We ran PBE0-D3(BJ)//ωB97X-D3(BJ) on the gas-phase dissociation SnHMe → SnMe + H (remark: not checked against measurements) and found that its bond strength (BDE, 0 K) is 2.50 eV.
When the gas-phase dissociation RhH(CO)4 → RhH(CO)3 + CO is calculated with r²SCAN-D4//ωB97X-D3(BJ) (remark: not checked against measurements), the bond strength (BDE, 0 K) is 1.02 eV.
When the gas-phase dissociation SiI(OMe) → Si(OMe) + I is calculated with B2GP-PLYP-D3(BJ)//ωB97X-D3(BJ) (remark: not checked against measurements), the bond strength (BDE, 0 K) is 3.14 eV.
When the gas-phase dissociation Mo(EtCp)(CO)2(NO) → Mo(EtCp)(CO)(NO) + CO is calculated with B2GP-PLYP-D3(BJ)//ωB97X-D3(BJ) (remark: not checked against measurements), the bond strength (BDE, 0 K) is 2.29 eV.
When the gas-phase dissociation HfCp(OMe)3 → Hf(OMe)3 + Cp is calculated with r²SCAN-D4//ωB97X-D3(BJ) (remark: not checked against measurements), the bond strength (BDE, 0 K) is 3.97 eV.
We ran r²SCAN-D4//ωB97X-D3(BJ) on the gas-phase dissociation Ru(acac)2(CO)2 → Ru(acac)(CO)2 + acac (acac: acetylacetonato) (remark: not checked against measurements) and found that its bond strength (BDE, 0 K) is 3.28 eV.
When the gas-phase dissociation ZrH2F2 → ZrH2F + F is calculated with PBE0-D3(BJ)//ωB97X-D3(BJ) (remark: not checked against measurements), the bond strength (BDE, 0 K) is 6.77 eV.
We ran r²SCAN-D4//ωB97X-D3(BJ) on the gas-phase dissociation nPr → CH3CH2CH + H (parent molecule: propyl radical) (remark: not checked against measurements; a ground state's spin is unsure) and found that its bond strength (BDE, 0 K) is 4.47 eV.
When the vapor-phase elimination of atomic Cl from AlCl(AsH3) to give Al(AsH3) is calculated with r²SCAN-D4//ωB97X-D3(BJ) (remark: not checked against measurements), the bond strength (BDE, 0 K) is 4.91 eV.
When the vapor-phase elimination of atomic F from SOF3 to give SOF2 is calculated with CCSD(T)//ωB97X-D3(BJ) (remark: not checked against measurements), the bond strength (BDE, 0 K) is 0.84 eV.
We ran B2GP-PLYP-D3(BJ)//ωB97X-D3(BJ) on the gas-phase dissociation SnMe2I → SnMe2 + I (remark: not checked against measurements) and found that its bond strength (BDE, 0 K) is 1.86 eV.
We ran CCSD(T)//ωB97X-D3(BJ) on the unimolecular gas-phase decomposition of B(NH3) to B + NH3 (remark: not checked against measurements; the neutral has a lower form) and found that its bond strength (BDE, 0 K) is 0.48 eV.